First-principles data

- C2 Cs1 S6 Sc1 [R-3]: PET-OMat-S (machine-learned potential) elastic modulus C44 4.51 GPa, Poisson's ratio from the Hill-averaged bulk and shear moduli 0.333, v_L (polycrystal) 3.623 km s⁻¹, transverse acoustic velocity v_T in polycrystalline form 1.814 km s⁻¹, Debye temperature Θ_D from the average sound velocity 201.7 K
- Li2SnI6 [R-3]: rVV10 (remark: doubtful) electron effective mass m* 1.04 m_0